Computed values

SCAN+rVV10 run on InSiTe₃, neutral V_In in a sheet, 30-atom supercell, referenced to the pure elements (remark: doubtful: it includes the strain energy of another functional's geometry) finished: formation enthalpy = 3.15 eV
GGA-PBEsol run on InGa3AsSb3 (R3m) finished: ΔH_f = -0.11 eV atom⁻¹
HISS run on rhombohedral CoRu₃GeSi₃ (R3, No. 146) finished: magnetic moment per atom = 0.13 μB/atom
GGA-PBEsol run on Fe3Pt2Ni (C2/m), (100) surface, 6.4 Å film finished: E_vac − E_F = 5.14 eV
r²SCAN+D3(BJ)-ATM+SOC run on hexagonal SrPdP (strontium palladium phosphide) (P6̄m2, No. 187), (112̄0) slab, 10.2 Å slab finished: density of states N(E) averaged over approximately E_F ± 0.2 eV = 0.556 states/eV per atom
vdW-DF3-opt1 run on monoclinic YSbS₃(0 1 0) (P2₁/m, No. 11), 8.1 Å slab finished: E_vac − E_CBM = 4.16 eV
r²SCAN+D3(BJ) run on rhombohedral Ca-La-Zn-Ga compound Ca₂LaZn₂Ga₂(112̄0) (R3̄m, No. 166), 8.8 Å slab finished: E_vac − E_F = 3.42 eV
GGA-PBEsol run on tetragonal Y-Ag compound Y₅Ag (P4/mmm, No. 123) finished: density of states N(E) averaged over approximately E_F ± 0.2 eV = 1.442 states/eV per atom, G_VRH = 25.30 GPa, VRH Young's modulus = 64.47 GPa, C11 = 82.14 GPa, C12 = 23.73 GPa, C13 = 37.66 GPa
HSE06 hybrid DFT run on orthorhombic EuFeO₃ (europium iron oxide) (Pnma, No. 62), (1 0 0) slab, 8.0 Å slab (remark: not the ground state) finished: highest spin magnetic moment among all atomic sites = 6.089 μ_B
r2SCAN meta-GGA run on monoclinic PtTeCl₂ (P2₁/m, No. 11), Se_Cl (1-fold site), 1 in every 16 substituted finished: total spin magnetic moment of the cell = 1 μ_B, highest spin magnetic moment among all atomic sites = 0.414 μ_B
GGA-PBEsol run on Ba12Al2Zn (I4/m) finished: polycrystalline shear wave velocity = 1.407 km s⁻¹, elastic-constant Debye temperature T_D = 128.3 K
HSE06 hybrid DFT run on K2NiF4-type distrontium titanate, Bi_Sr, 1 in every 10 substituted finished: computed energy of the lowest unoccupied state relative to the highest occupied state = 0.000 eV